First-principles data

We ran r²SCAN+rVV10 on c-CeO2(100) (fluorite, Fm-3m, free-standing slab, 6 cation layers) (O-to-N exchange at 3:2, 1× per face per 29 Å² cell) (remark: not checked against measurements) and found that its mean cation–anion bond length in cation layer 1 (numbered from the surface, average of the two faces) is 2.200 angstrom, its mean cation–anion bond length in cation layer 2 (numbered from the surface, average of the two faces) is 2.366 angstrom and its mean cation–anion bond length in cation layer 3 (numbered from the surface, average of the two faces) is 2.349 angstrom.
When a free-standing HfO2 slab (parent phase: polar orthorhombic Pca21, orientation: (111), cation layers: 3) (P ∥ c, 4 × (O → 2 F) per face, 45 Å² cell) is calculated with r²SCAN+rVV10 (remark: not checked against measurements; it may have no barrier to the lower form; only metastable), the bond length averaged over cation layer 1 counting inward from the face toward which the polarization points is 2.088 angstrom, the bond length averaged over cation layer 2 counting inward from the face toward which the polarization points is 2.121 angstrom and the bond length averaged over cation layer 3 counting inward from the face toward which the polarization points is 2.090 angstrom.
When a substrate-free SnO2 film (tetragonal rutile, P42/mnm) with (100) orientation and 6 layers of cations (2×1 cell with per-face substitution 1 × (3 O ⟶ 2 N), 30 Å² cell area) is calculated with r²SCAN+rVV10 (remark: not checked against measurements), the mean cation–anion bond length in cation layer 1 (numbered from the surface, average of the two faces) is 2.007 angstrom, the mean cation–anion bond length in cation layer 2 (numbered from the surface, average of the two faces) is 2.071 angstrom and the mean cation–anion bond length in cation layer 3 (numbered from the surface, average of the two faces) is 2.063 angstrom.
We ran r²SCAN+rVV10 on an isolated slab with 8 metal-atom layers built from bulk P42/nmc Hf0.5Zr0.5O2 in the (100) orientation (indices based on a 3.6 × 3.6 × 5.2 Å unit cell, layered Hf/Zr ordering, 3 adsorbed NH3 per face, 37 Å² surface cell) (remark: not checked against measurements) and found that its mean cation–anion bond length in cation layer 1 (numbered from the surface, average of the two faces) is 2.141 angstrom, its mean cation–anion bond length in cation layer 2 (numbered from the surface, average of the two faces) is 2.163 angstrom, its mean cation–anion bond length in cation layer 3 (numbered from the surface, average of the two faces) is 2.151 angstrom and its mean cation–anion bond length in cation layer 4 (numbered from the surface, average of the two faces) is 2.151 angstrom.